Simulation summary

TM predicts that Cu5SnPb intermetallic in P4/mmm, no. 123 (remark: doubtful: it includes the strain energy of another functional's geometry) has a formation energy from the elements of 0.16 eV atom⁻¹.
RPA@r2SCAN predicts that NaNbO2 (sodium niobium oxide) in P-6m2, no. 187 has a formation energy from the elements of -2.36 eV atom⁻¹.
DFT (LDA) predicts that Na2FeH4 in I4/mmm has a formation energy from the elements of -0.20 eV atom⁻¹.
BEEF-vdW predicts that Mn4Pt2CuAg in C222 (remark: doubtful: it includes the strain energy of another functional's geometry) has a formation energy from the elements of -0.19 eV atom⁻¹.
hybrid DFT (HSE06) predicts that Zr4GaCdC2 (zirconium gallium cadmium carbide) in P-6m2, no. 187 (remark: doubtful: it includes the strain energy of another functional's geometry) has a formation energy from the elements of -0.77 eV atom⁻¹.
RPA@PBEsol gives TiCoCu intermetallic in Cmcm, no. 63 (remark: doubtful: it includes the strain energy of another functional's geometry) a formation energy from the elements of -0.21 eV atom⁻¹.
WC gives ordered AlP0.2As0.8 in R-3m, no. 166 (remark: doubtful: it includes the strain energy of another functional's geometry) a formation energy from the elements of -0.28 eV atom⁻¹.
r2SCAN+rVV10 gives SnHfWS6 (tin hafnium tungsten sulfide) in P3m1, no. 156 a formation energy from the elements of -0.97 eV atom⁻¹.
PET-OMat-S (machine-learned potential) gives Cu2AgSb in P4/mmm a formation energy from the elements of 0.11 eV atom⁻¹.
PET-MAD-S 1.6 (machine-learned potential) predicts that CaLi4P2 (calcium lithium phosphide) in Cmmm, no. 65 has a formation energy from the elements of -0.70 eV atom⁻¹.
PET-MAD-S 1.6 (machine-learned potential) predicts that BaPb4S5 in Immm has a formation energy from the elements of -1.05 eV atom⁻¹.
DFT-PBEsol gives CuGe4Se5 in Immm, no. 71 a formation energy from the elements of -0.19 eV atom⁻¹.
SevenNet-l3i5 (machine-learned potential) predicts that VNbMoMn in P42/mmc has a formation energy from the elements of -0.03 eV atom⁻¹.
DFT-PBEsol gives ordered Fr2MgSe1.5S0.5 in Cm, no. 8 a formation energy from the elements of -1.21 eV atom⁻¹.
DFT (r2SCAN) predicts that TaMoCo8Al2 intermetallic in P3m1, no. 156 (remark: doubtful) has a formation energy from the elements of -0.12 eV atom⁻¹.
SevenNet-l3i5 (machine-learned potential) predicts that Cu2GeO3 in Cc, no. 9 (remark: doubtful: it relaxed to a cell whose proportions differ from the given one's by over 8%) has a formation energy from the elements of -0.89 eV atom⁻¹.
hybrid DFT (HSE06) predicts that AuBGeS4 in I-4, no. 82 has a formation energy from the elements of -0.26 eV atom⁻¹.
MACE-MPA-0 (machine-learned potential) gives Cd5OTe4 in I-4m2 a formation energy from the elements of -0.54 eV atom⁻¹.
RPA@r2SCAN gives ordered Mg0.25Cd0.75O in Cmmm, no. 65 (Immm-ordered) a formation energy from the elements of -1.66 eV atom⁻¹.
SevenNet-0 (machine-learned potential) predicts that MoMn3Pd12 in P4/mmm has a formation energy from the elements of -0.20 eV atom⁻¹.
PET-OMAD-S (machine-learned potential) gives BaAu2HfS4 (barium gold hafnium sulfide) in I222, no. 23 a formation energy from the elements of -1.10 eV atom⁻¹.
PET-OMAD-S (machine-learned potential) gives Pd5Zn intermetallic in P4/mmm, no. 123 a formation energy from the elements of -0.22 eV atom⁻¹.
hybrid DFT (HSE06) gives Pb2MgSn3S6 (lead magnesium tin sulfide) in C2/m, no. 12 (remark: doubtful: it includes the strain energy of another functional's geometry) a formation energy from the elements of -0.57 eV atom⁻¹.
PET-OMAD-S (machine-learned potential) predicts that Ti5Zn3 intermetallic in Cmmm, no. 65 has a formation energy from the elements of -0.14 eV atom⁻¹.